DFT results

The 193Ir Mössbauer spectrum of MgIrSb (space group Pnma) was studied in DFT-r2SCAN, where its electric quadrupole splitting at the iridium nucleus equals 2.83 mm/s, its Vzz(Ir) equals 17.7 ×10²¹ V/m² and its Ir-site field-gradient asymmetry parameter equals 0.48.
Within r²SCAN shifted to the HSE06 gap, Ca3NbN3 (space group Cmcm) is found to have an α_dir(589 nm) of 22 per μm.
The 193Ir Mössbauer effect in Fe3Ir (space group Immm) was studied in DFT-r2SCAN, where its electric quadrupole splitting at the iridium nucleus equals 0.49 mm/s, its Vzz(Ir) equals 3.11 ×10²¹ V/m² and its Ir-site field-gradient asymmetry parameter equals 0.31.
A neutral V_Al center in Ru3Al2B2 (space group Cmmm) (Al-rich growth conditions) was studied in DFT-r2SCAN (remark: ends as B on Al's site, 3.9 Å from a vacancy of B), where its E_f equals 0.79 eV.
Within r²SCAN with HSE06 band edges, a Cl_O center in SrHg2O2Cl2 (space group P21/c) (4e site (0.33, 0.08, 1.0), in equilibrium with the decomposition products of the host) is found to have a defect formation energy ΔHD,q (q = +1, EF = EV) of -0.98 eV.
CuAuF6 (space group P21/c) was studied in r²SCAN+U, where its Vzz(Au) equals -16.6 ×10²¹ V/m² and its Au-site field-gradient asymmetry parameter equals 0.08.
Within DFT-r2SCAN, Li3PbMnO6 (space group P1) is found to have an effective mass mn* for electrons 2° away from [1−10] of 4.1 m_0 and a conduction-band effective mass at 21° from the normal to the (001) plane of 45 m_0.
Holes in La2MgZnS5 (space group Cmc21) was studied in r²SCAN + SOC, where its peak thermoelectric power factor per relaxation time at 900 K equals 28 ×10¹⁰ W/(m K² s).
Within r²SCAN + SOC, Sr6Cr2RuO12 (space group P-1) is found to have a MAE/V of 0.14 MJ/m³ and an E_MAE of 0.081 meV per magnetic atom.
Within DFT-r2SCAN, the 197Au Mössbauer effect in AuGa (space group I4/mcm) is found to have an electric quadrupole splitting at the gold nucleus of 4.11 mm/s, a Vzz(Au) of 38.5 ×10²¹ V/m² and an Au-site field-gradient asymmetry parameter of 0.18.
A Nb_In center in cubic indium arsenide (space group F-43m) was studied in DD-RSH-CAM, where its transition level ε(2+/+) measured from the VBM equals 0.05 eV, its transition level ε(2+/+) measured down from the CBM equals 0.42 eV, its transition level ε(+/0) measured from the VBM equals 0.33 eV and its transition level ε(+/0) measured down from the CBM equals 0.14 eV.
Mg3IrPd2In3 (space group P-62m) was studied in DFT-r2SCAN, where its Vzz(Ir) equals 14.6 ×10²¹ V/m² and its Ir-site field-gradient asymmetry parameter equals 0.00.